Simulation summary

At the LDA+U level, a neutral interstitial C atom in Cu3O4Y [Pm-3n, #223] (calculated in a cell of 32 atoms) shows a near-Fermi-level density of states (DOS, window half-width ≈ 0.4 eV) of 0.343 states/eV per atom. At the HSE06 level, the neutral O vacancy (4-fold site) in AmCO5Rb [P63/mmc, #194] (calculated in a cell of 48 atoms) (remark: doubtful) shows a near-Fermi-level density of states (DOS, window half-width ≈ 0.4 eV) of 0.008 states/eV per atom. According to WC, a Pt-on-Ge substitution in L12 GeNi3 [Pm-3m, #221] (1 out of 8) has a near-Fermi-level density of states (DOS, window half-width ≈ 0.4 eV) of 0.988 states/eV per atom. According to PBEsol, the neutral Pt vacancy (next to 4 Pt, 4 Ta and 4 Zn) in Pt4TaZn3 [P4/mmm, #123] (calculated in a cell of 32 atoms) has a near-Fermi-level density of states (DOS, window half-width ≈ 0.4 eV) of 0.365 states/eV per atom. At the HSE06 level, neutral Au on the In site in Au3In4 [I-43d, #220] (calculated in a cell of 28 atoms) (remark: doubtful) shows a near-Fermi-level density of states (DOS, window half-width ≈ 0.4 eV) of 0.238 states/eV per atom. According to HSE06, a Co-on-Mn substitution in AlMn2 [I4/mmm, #139] (1 out of 18) (remark: doubtful: the k-mesh, or the interpolation on it, may be too coarse) has a near-Fermi-level density of states (DOS, window half-width ≈ 0.4 eV) of 0.556 states/eV per atom. According to SG4, Nb8Al [Fmmm] has a near-Fermi-level density of states (DOS, window half-width ≈ 0.4 eV) of 1.075 states/eV per atom. At the r2SCAN level, an Ag-on-Cu substitution (site 2 of 5) in AlCu7Y2 [P-4m2, #115] (1 out of 28) shows a near-Fermi-level density of states (DOS, window half-width ≈ 0.4 eV) of 0.496 states/eV per atom.